Calculated properties

At the LDA level, MoVSSeTe2 in P3m1, #156 (at p = 1.5 GPa) shows a density of states within about 0.4 eV of the Fermi energy of 0.417 states/eV per atom, a spin polarization near the Fermi level of -15.35 % and a maximum spin magnetic moment on a single atom of 0.502 μB.
According to GGA-PBEsol, Cu5In3O4 in Pm, #6 has a ΔEf of -0.45 eV atom⁻¹.
At the PET-OMat-S (machine-learned potential) level, HfTiO4 (hafnium titanate) in C2/m, #12 (+1% (010) biaxial strain) shows a mean atomic volume of 13.2 Å³ per atom.
According to CHGNet 0.3.0 (machine-learned potential), cubic PbHfO3 in Pm-3m (remark: without LO-TO splitting) has a highest Γ-point phonon frequency of 529 cm^-1.
At the revPBE+D3(BJ) level, SnGeSi2O8 in Pm, #6 (at p = 7.5 GPa) shows an electron band mass of 0.34 m₀.
According to CHGNet 0.3.0+D3(BJ) (machine-learned potential), Ga3Al2As3Sb2 in I-4m2 (at 6 GPa) (remark: doubtful: it relaxed to a cell whose proportions differ from the given one's by over 8%) has a mean atomic volume of 22.9 Å³ per atom.
According to GGA-PBEsol, alpha-silicon nitride (remark: doubtful) has a direction-averaged hole mass mh (harmonic mean) of 1.382 m₀.
According to GGA-PBEsol, AlKCs2I6 in Fm-3m, #225 has a mean atomic volume of 43.6 Å³ per atom.
According to GGA-PBEsol, Te3MoO12 in P4/mmm has a theoretical density of 5.146 g/cm³, a mean nearest-neighbour distance of 1.888 Å, an a-axis lattice constant of 5.349 Å, a unit-cell edge length c of 7.564 Å and a mean bond length between the Te site and its 5 nearest neighbours of 1.893 Å.
According to GGA-PBEsol, YMg4Ca in P-6m2, #187 (biaxially strained by +1.6% in the (0001) plane, cell otherwise fixed) has a mean nearest-neighbour distance of 3.199 Å, a min. Y–1NN distance of 3.555 Å and a longest Y–neighbour distance in the first coordination sphere of 3.792 Å.
At the SevenNet-l3i5 (machine-learned potential) level, Y2ScBN4 in I4/mmm shows a Hill shear modulus of 76.89 GPa, a Hill-averaged Young's modulus of 195.2 GPa, an elastic constant C11 of 204.2 GPa, an elastic constant C12 of 71.00 GPa, an elastic constant C13 of 112.1 GPa and an elastic constant C33 of 329.9 GPa.
At the GGA-PBE level, GaInN2 in P3m1, #156 (-3% (11-20) biaxial strain) (remark: doubtful: the gap is so narrow that the bands may be inverted) shows an electron band mass of 0.06 m₀.